crystal	space group	system	method	remark	result
Cu2Sr3Si3	Amm2	-	linear response in PBEsol	-	electron-phonon coupling λ 0.54
Au4GeO4	P42/n	-	r2SCAN	-	bulk modulus 85 GPa
TiNi4GeO8	F-43m	temperature: 300, mass of: Ti, mass: 72.6	Boltzmann equation in r2SCAN+U, with Ti's mass set to 72.6	without scattering by spins	mean lattice thermal conductivity at 300 K by the Boltzmann equation in r2SCAN+U, with one element's mass changed 26.45 W/(m K); lattice thermal conductivity in its best direction at 300 K by the Boltzmann equation in r2SCAN+U, with one element's mass changed 26.45 W/(m K); lattice thermal conductivity in its worst direction at 300 K by the Boltzmann equation in r2SCAN+U, with one element's mass changed 26.45 W/(m K); ratio of the best direction's lattice thermal conductivity to the worst's at 300 K by the Boltzmann equation in r2SCAN+U, with one element's mass changed 1.00; mean lattice thermal conductivity with one isotope of each element at 300 K by the Boltzmann equation in r2SCAN+U, with one element's mass changed 27.01 W/(m K); lattice thermal conductivity along a at 300 K by the Boltzmann equation in r2SCAN+U, with one element's mass changed 26.45 W/(m K)
LaCN2Br	P21/m	-	perturbation theory (r2SCAN)	-	electronic permittivity, as AMSET was given it 4.7
ScAgAl2	Pnma	(211) surface	r2SCAN	-	work function 4.25 eV
BaC4O4	I4/mcm	-	r2SCAN+rVV10	-	density 3.35 g/cm³; energy above competing phases 327 meV/atom; cohesive energy 6.23 eV/atom
RhNi3Si4	Pm	-	r2SCAN	-	spin polarisation of the current, negative for the minority spin 0.00 %; lowest plasma frequency of any direction 2.98 eV; highest plasma frequency of any direction 4.74 eV; resistivity times mean free path 17.0 10⁻¹⁶ Ω m²; resistivity times mean free path, along the best axis 13.1 10⁻¹⁶ Ω m²; resistivity times mean free path, along the worst axis 32.5 10⁻¹⁶ Ω m²
SnAsN3	P21	-	Boltzmann equation in the hybrid HSE06	-	share of the lattice thermal conductivity that is tunnelling between modes at 300 K by the Boltzmann equation in HSE06 0.87 %; ratio of the lattice thermal conductivity in HSE06 at 300 K in the best direction to that in the worst 1.24; lattice thermal conductivity in HSE06 at 300 K in the worst direction 9.94 W/(m K); mean width of the phonons, as a share of their frequency, in HSE06 at 300 K 1.1 %; mean lattice thermal conductivity at 300 K by the Boltzmann equation in HSE06 11.45 W/(m K)
In5IrMg	P4/mmm	-	r2SCAN	-	density 8.26 g/cm³; energy above competing phases 78 meV/atom; cohesive energy 3.11 eV/atom; states at Fermi level 0.41 per eV per atom
Gd2Mn2Si2C	C2/m	-	r2SCAN	-	volume 16.8 Å³/atom
Cd4GeSe6	Cc	-	AMSET without the carriers' screening of phonons (r2SCAN's bands fitted to HSE06's, with spin-orbit coupling)	-	share of polar phonons in the pure crystal's scattering of electrons at 300 K 98 %; ratio of the best axis's peak power factor with electrons at 300 K by AMSET to the worst axis's at that doping 1.1; peak power factor with electrons at 300 K by AMSET along the best axis 2.2 μW/(cm K²); conductivity with 10¹⁹ electrons per cm³ at 300 K by AMSET 168 S/cm; mobility with 10¹⁹ electrons per cm³ at 300 K by AMSET 105 cm²/(V s)
InHgNa	Pnma	(111) surface plane	r2SCAN	-	work function 3.30 eV
CdMg2Se3	Cc	-	r2SCANh	-	theoretical least direct gap 3.02 eV; theoretical band gap with spin-orbit coupling 2.90 eV; density 4.08 g/cm³; energy above competing phases 4 meV/atom
LaHg2Te	Cmcm	-	r2SCAN+rVV10	-	shear modulus 19 GPa; Young's modulus 50 GPa
AlGaSb2	R3m	-	Boltzmann equation in r2SCAN	-	share of the lattice thermal conductivity that is tunnelling between modes at 300 K by the Boltzmann equation in r2SCAN 0.12 %; ratio of the best direction's lattice thermal conductivity to the worst's at 300 K by the Boltzmann equation in r2SCAN 1.09; lattice thermal conductivity in its worst direction at 300 K by the Boltzmann equation in r2SCAN 38.54 W/(m K); mean width of the phonons, as a share of their frequency, at 300 K by the Boltzmann equation in r2SCAN 0.38 %; mean lattice thermal conductivity at 300 K by the Boltzmann equation in r2SCAN 40.84 W/(m K)
Sc8C2N3	C2/m	-	r2SCAN	-	density 3.61 g/cm³; energy above competing phases 23 meV/atom; cohesive energy 6.02 eV/atom; states at Fermi level 0.31 per eV per atom
Mg2BaS3	Immm	-	HSE06	-	theoretical band gap 2.92 eV
IrZnSr2O6	I4/m	(100) surface plane	r2SCAN	-	surface energy 1.08 J/m2
Os6Sr4O19	I23	-	r2SCAN	-	bulk modulus 135 GPa
Pt4NdSr	F-43m	-	r2SCAN	-	density 14.29 g/cm³; energy above competing phases 7 meV/atom; states at Fermi level 0.73 per eV per atom
Ti4GeN3	P63/mmc	wavelength: 633, thickness: 10	PBEsol	-	least plasma energy over polarisations 3.94 eV; ratio of the second-greatest to the greatest of the three principal plasma energies 1; reflectance at 633 nm 70 %; plasmonic quality −ε1/ε2 at 633 nm 0.562; lightness L* 86; redness a* -4
Al3Co7	C2/m	(31-2) surface plane	r2SCAN	-	surface energy 2.24 J/m2
ZnCd4Te5	R3m	-	r2SCAN	-	electronic permittivity by r2SCAN 7.60
PrGaO3	Pnma	-	DD-RSH-CAM	4f levels left out	theoretical band gap 6.66 eV